{"formula": "Al2In2GaN5", "sg": "R-3m", "xc": "MACE-MPA-0 (machine-learned potential)", "lowest optical phonon at the zone centre (negative if imaginary) [cm⁻¹]": 69.50}
{"formula": "Li-Ta-Ir-Al compound LiTaIrAl", "sg": "F-43m, No. 216", "case": "+3% equibiaxial strain in (001)", "xc": "r2SCAN+D3(BJ)", "lowest optical phonon at the zone centre (negative if imaginary) [cm⁻¹]": 159.2, "mean electronic relative permittivity": 19.02, "long-wavelength refractive index (mean over directions)": 4.362}
{"formula": "CoB (cobalt monoboride)", "sg": "Pnma, No. 62", "case": "+1.6% equibiaxial strain in (001)", "xc": "DFT (r2SCAN)", "lowest optical phonon at the zone centre (negative if imaginary) [cm⁻¹]": 185.6}
{"formula": "VCu2", "sg": "Immm", "xc": "DFT (r2SCAN)", "lowest optical phonon at the zone centre (negative if imaginary) [cm⁻¹]": 130.4}
{"formula": "MgCd5S2Te4", "sg": "P3m1, No. 156", "xc": "PET-MAD-S 1.6 (machine-learned potential)", "lowest optical phonon at the zone centre (negative if imaginary) [cm⁻¹]": 18.99, "mean lattice thermal conductivity at 300 K [W/(m K)]": 2.668, "lattice thermal conductivity across the c axis at 300 K [W/(m K)]": 2.721, "lattice thermal conductivity along the c axis at 300 K [W/(m K)]": 2.562, "mean lattice thermal conductivity at 300 K with a single isotope of each element [W/(m K)]": 2.707}
{"formula": "AlB3Sb3As", "sg": "Pm", "xc": "SevenNet-l3i5 (machine-learned potential)", "lowest optical phonon at the zone centre (negative if imaginary) [cm⁻¹]": 64.33}
{"formula": "GaP (gallium phosphide)", "sg": "I4/m, No. 87", "case": "at p = 1 GPa", "xc": "GFN1-xTB (tight binding)", "lowest optical phonon at the zone centre (negative if imaginary) [cm⁻¹]": -31.19}
{"formula": "Sc-Zr-W compound ScZrW4", "sg": "F-43m, No. 216", "xc": "DFT-PBEsol", "lowest optical phonon at the zone centre (negative if imaginary) [cm⁻¹]": 130.5}
{"formula": "Y-Ni-Ga compound Y2Ni2Ga", "sg": "Immm, No. 71", "case": "under biaxial strain of +1.5% in the (001) plane, other dimensions fixed", "xc": "PET-OMat-S (machine-learned potential)", "lowest optical phonon at the zone centre (negative if imaginary) [cm⁻¹]": 113.7}
{"formula": "CuGa3P2Se2", "sg": "P-4m2, No. 115", "xc": "PET-OMAD-S (machine-learned potential)", "lowest optical phonon at the zone centre (negative if imaginary) [cm⁻¹]": 62.54, "mean lattice thermal conductivity at 300 K [W/(m K)]": 10.96, "lattice thermal conductivity across the c axis at 300 K [W/(m K)]": 12.61, "lattice thermal conductivity along the c axis at 300 K [W/(m K)]": 7.650, "mean lattice thermal conductivity at 300 K with a single isotope of each element [W/(m K)]": 11.21}
{"formula": "Pd2InF8", "sg": "C2/m", "case": "-1% uniaxial strain along [010]", "xc": "DFT (r2SCAN)", "lowest optical phonon at the zone centre (negative if imaginary) [cm⁻¹]": 66.87}
{"formula": "antiperovskite Ca3SnO", "case": "-0.75% equibiaxial strain in (111)", "xc": "vdW-DF2", "lowest optical phonon at the zone centre (negative if imaginary) [cm⁻¹]": 101.9}
{"formula": "La-In compound La7In", "sg": "Fm-3m, No. 225", "case": "+3% uniaxial strain parallel to [110]", "xc": "HISS", "lowest optical phonon at the zone centre (negative if imaginary) [cm⁻¹]": -41.35}
{"formula": "Ca-Zn-Ga compound Ca2ZnGa", "sg": "Fm-3m, No. 225", "case": "keeping the Ca2AuGa lattice", "xc": "vdW-DF3-opt1", "lowest optical phonon at the zone centre (negative if imaginary) [cm⁻¹]": 84.47}
{"formula": "Ag3CuCl4 (silver copper chloride)", "sg": "I-42m, No. 121", "xc": "GFN1-xTB (tight binding)", "lowest optical phonon at the zone centre (negative if imaginary) [cm⁻¹]": 44.40}
{"formula": "KNa2P (potassium sodium phosphide)", "sg": "Pmmn, No. 59", "case": "+1.5% equibiaxial strain in (001)", "xc": "DFT-PBEsol", "lowest optical phonon at the zone centre (negative if imaginary) [cm⁻¹]": 48.85}
{"formula": "CuCd", "sg": "Pnma", "case": "on the lattice of PdCd", "xc": "DFT (r2SCAN)", "lowest optical phonon at the zone centre (negative if imaginary) [cm⁻¹]": 50.05}
{"formula": "ordered CuAlS0.5Se1.5", "sg": "C2, No. 5", "xc": "PET-OMAD-S+D3(BJ) (machine-learned potential)", "lowest optical phonon at the zone centre (negative if imaginary) [cm⁻¹]": 52.50}
{"formula": "Zr2As (zirconium arsenide)", "sg": "I4/mmm, No. 139", "case": "+1% uniaxial strain parallel to [001]", "xc": "PET-OMAD-S (machine-learned potential)", "lowest optical phonon at the zone centre (negative if imaginary) [cm⁻¹]": 92.48}
{"formula": "Cu2ZnHfS4 (copper zinc hafnium sulfide)", "sg": "I-42m, No. 121", "case": "+0.8% equibiaxial strain in (001)", "xc": "DFT (r2SCAN)", "lowest optical phonon at the zone centre (negative if imaginary) [cm⁻¹]": 66.89, "mean electronic relative permittivity": 7.459, "long-wavelength refractive index (mean over directions)": 2.731}
{"formula": "Mg-La-Ga compound MgLaGa2", "sg": "P4/mmm, No. 123", "xc": "optPBE-vdW", "lowest optical phonon at the zone centre (negative if imaginary) [cm⁻¹]": 48.41}
{"formula": "Li-Ca-Bi compound LiCaBi", "sg": "P63mc, No. 186", "xc": "PET-OMAD-S+D3(BJ) (machine-learned potential)", "lowest optical phonon at the zone centre (negative if imaginary) [cm⁻¹]": 23.29, "mean lattice thermal conductivity at 300 K [W/(m K)]": 3.150, "lattice thermal conductivity across the c axis at 300 K [W/(m K)]": 3.280, "lattice thermal conductivity along the c axis at 300 K [W/(m K)]": 2.890, "mean lattice thermal conductivity at 300 K with a single isotope of each element [W/(m K)]": 3.178}
{"formula": "AlSb (aluminum antimonide)", "sg": "P63/mmc, No. 194", "case": "+1% equibiaxial strain in (0001)", "xc": "hybrid DFT (HSE06)", "lowest optical phonon at the zone centre (negative if imaginary) [cm⁻¹]": 107.3}
{"formula": "BaPbGe2O6", "sg": "Fm-3m, No. 225", "xc": "DFT (LDA)", "lowest optical phonon at the zone centre (negative if imaginary) [cm⁻¹]": 41.50}